DFT results

alpha-Al2O3 in R-3c, C on Al's site next to Ge on Al's site, charge +2, C3 symmetry by HSE06 at r2SCAN's lattice => average distance between the defect C atom and 3 neighboring O atoms 1.292 Å
low quartz (SiO₂), (C_Si–F_O) defect complex, charge state +1, C1 symmetry by HSE06 at r2SCAN's lattice => average distance between the defect C atom and 3 neighboring O atoms 1.274 Å, length of the defect's F-Si bond 1.585 Å